Compound & Space group & Theory & Result \\
\hline
orthorhombic yttrium palladium arsenide (Y$_3$Pd$_4$As$_4$) & Immm & DFT-r2SCAN & stiffness coefficient c$_{44}$ 53.3 GPa; stiffness coefficient c$_{55}$ 42.5 GPa; stiffness coefficient c$_{66}$ 68.6 GPa \\
alpha-NiS & P63/mmc & r2SCAN shifted to the HSE06 gap & refractive index extrapolated to infinite wavelength 3.46; ε$_∞$ 12.0; 589 nm refractive index 4.12; double refraction at long wavelengths 0.095; refractive-index anisotropy at 589 nm 0.095; photon energy at which the direct absorption coefficient reaches 1 μm⁻¹ 2.56 eV \\
Ba2Ag3AuSb4 & P-4m2 & r2SCAN+rVV10 & λ at the reflectance dip 690 nm; reflectance at the dip 35 % \\
tetragonal magnesium iron arsenide (MgFeAs) & P4/nmm & DFT-r2SCAN & minimum Fe–As interatomic distance 2.56 Å; minimum Mg–As interatomic distance 2.70 Å \\